## WZ GaAs
GW (G0W0@PBE) results
computed electronic band gap: 1.0 eV
measured: GaAs (phase not stated): band gap 1.42 eV (approximate, undoped)

## Cs2SnBrI5 (I4mm), +2.4% biaxial strain in the (001) plane
PBEsol results
out-of-plane strain normal to (001): -2.680 %

## Pt2CuIn (P4/mmm), -1% uniaxial strain along [100]
PBE results
mean atomic volume: 16 Å³ per atom

## AlBNSb (R3m)
PET-MAD-S 1.6 (machine-learned potential) results
elastic constant C<sub>11</sub>: 114.5 GPa
elastic constant C<sub>12</sub>: 108.8 GPa
elastic constant C<sub>13</sub>: 17.73 GPa
elastic constant C<sub>33</sub>: 84.60 GPa
elastic constant C<sub>44</sub>: -32.85 GPa